| formula | case | functional | remark | result |
|---|---|---|---|---|
| a-SiO<sub>2</sub> slab with 4.1 surface OH per nm² | tetraisopropoxohafnium adsorbed on a full inhibitor layer of acetic acid (bound by AcOH + OH* → C2H3O2* + H2O; 3.4 per nm²), 1.45 nm² supercell | transition-state theory on r2SCAN+rVV10 | not checked against measurements; one patch of a glass that a learned potential made; the slab has a lower form; with estimated vibrations | k<sub>B</sub> T² d ln k<sub>des</sub>/dT for molecular desorption at 250 °C 1.58 eV; log10(A<sub>des</sub> / s⁻¹) for molecular desorption at 250 °C 23.1; log10 of the molecular desorption rate constant in s⁻¹ at 150 °C 4.3; log10 of the molecular desorption rate constant in s⁻¹ at 250 °C 7.9; log10 of the molecular desorption rate constant in s⁻¹ at 350 °C 10.3 |
| Ru(C2H5)Cp(CO)2 adsorbed on Ru(0001) | - | rev-vdW-DF2 | this method missed its lab check on binding energies | ΔG of adsorption at 200 °C and a pressure of 10 Pa, harmonic adsorbate model -1.31 eV; ΔG of adsorption at 300 °C and a pressure of 10 Pa, harmonic adsorbate model -0.99 eV; ΔG of adsorption at 400 °C and a pressure of 10 Pa, harmonic adsorbate model -0.68 eV |
| layered hexagonal (held flat) Al0.67Sc0.33N with B on 16.7% of the cation sites | clamped to the wurtzite phase's (0001) plane at -2% biaxial strain, one quasi-random Al24Sc16B8N48 cell | r2SCAN+rVV10 | - | effective coordination number (ECN) of N 2.5; mean bond length at N sites 1.718 Å |
| the Si-terminated fluorite CoSi2(111) / 3.3 F atoms per nm² / Si-terminated fluorite CoSi2(111) junction | listed from the bottom up, close-packed rows parallel, the two leads aligned | LAK + Landauer transport | the same calculation in r2SCAN missed its lab check on sharp joins of pure metals; an idealized interface; may not be converged | RA 1.30 fΩ m²; mean reflection coefficient for electrons 51.6 %; area-normalized Landauer conductance 0.3979 ×10¹⁵ S/m² |
| InP | O-on-P substitution, charge state +1 | HSE06 | - | on-site IFC of O (isotropic) 5.2 eV/Å² |
| the gas-phase reaction Ti(NEtMe)4 + H2S → Ti(NEtMe)3(SH) + HNEtMe | - | ωB97M-V//PBE0-D3(BJ) | not checked against measurements; a lower saddle may have been missed; the barrier from the reactants' complex may be much higher | enthalpy of activation, ΔH‡, at T = 298 K for a single step, with separated reactants as the zero of enthalpy 10.0 kJ mol⁻¹; one-step Gibbs free energy barrier at 298 K and 1 bar relative to the separated reactants 60 kJ mol⁻¹; one-step Gibbs free energy barrier at 500 K and 1 bar relative to the separated reactants 94 kJ mol⁻¹; one-step Gibbs free energy barrier at 700 K and 1 bar relative to the separated reactants 128 kJ mol⁻¹ |
| bare Ge(100) in the p(2×2) buckled-dimer reconstruction | C atom (bonded to 3 H and N; one of 2 alike) of intact adsorbed SiMe3(NMe2), at a coverage of 0.78/nm² | r2SCAN+rVV10 | - | C–H bond length 1.09 Å; C–N bond length 1.48 Å; height relative to the topmost heavy atom of the surface before adsorption 1.4 Å |
| hydroxylated monoclinic ZrO2(-111), with 4.5 bridging OH per nm² | C atom (in C7H12NOZr; bonded to H, 2 C and Zr; one of 5 alike) of the adsorbed product of the step O-Zr(C5H5)(NMe2)2* + H2O → O-Zr(C5H5)(NMe2)(OH)* + HNMe2 (earlier: ZrCp(NMe2)3 binds at O-H and loses NMe2 as HNMe2), coverage 0.75 per nm² | r2SCAN+rVV10 | the product may have lower forms | C–H bond length 1.08 Å; minimum bond distance r<sub>min</sub>(C–C) 1.41 Å; longest C–C bond length 1.42 Å; C–Zr bond length 2.58 Å; height relative to the topmost heavy atom of the surface before adsorption 3.6 Å |
| tetragonal P42/nmc ZrO<sub>2</sub> with Ni substituting 3.12% of the cation sites and charge-compensating vacancies on 1.56% of the O sites | zero external stress, random alloy modelled by one Zr<sub>31</sub>NiO<sub>63</sub> SQS | PBEsol | not checked against measurements | mean electronic dielectric constant 5.62 |
| a-InGaZnO (In:Ga:Zn = 1:3:6) | Zn atom (bonded to 3 O; to 5 O without the defect; 2.23 Å from the defect) at an O vacancy (charge +2; the missing O was bonded to 1 Ga and 3 Zn; nearest metals Zn at 2.2 Å, Ga at 2.5 Å, Zn at 2.6 Å, Zn at 2.7 Å and Zn at 3.4 Å) | r²SCAN | such values missed their lab check; a learned potential made the glass | ⁶⁷Zn C_Q 47.5 MHz; EFG tensor asymmetry 0.47 |
| isolated neutral C–Ni atom pair | spin-polarized (unrestricted), lowest state found | scalar-relativistic ωB97M-V | unlike r2SCAN's | excess of α over β electrons at an interatomic distance of 1 Å 0.00; excess of α over β electrons at an interatomic distance of 1.1 Å 0.00 |
| single Mo adatom on W(110) with Si in a quarter of its top layer | - | r2SCAN+rVV10 | the added element's arrangement is assumed | energy change when the adatom swaps with a surface atom -1.391 eV |